Crystal	Symmetry	Theory	Mean radius of the first coordination shell around the bromine site [Å]
monoclinic Sb4Bi3Br3	C2/m	PBE	3.080
monoclinic SbTaBr8	P2/m	PBE+D3(BJ)	2.564
monoclinic CuAg2TeS3Br	Cm	PBE	2.571
monoclinic ordered Ba1.5Sr0.5OBr2	Cm	PBE	3.624